1. ordered In$_{0.4}$Ga$_{0.6}$P [I$\bar{4}$m2]: DFT (r2SCAN) V/N 22.4 A^3/atom
2. InGa$_{3}$P$_{2}$Sb$_{2}$ [Pm]: hybrid DFT (HSE06) V/N 25.7 A^3/atom